Simulation summary

| compound | space group | system | method | mean density of states in a window of roughly ±0.4 eV centred on E_F [states/eV per atom] |
|---|---|---|---|---|
| CaGe2PtZn | I-4m2 | Ca-site Sc, 1 out of 5 | DFT (PBEsol) | 0.302 |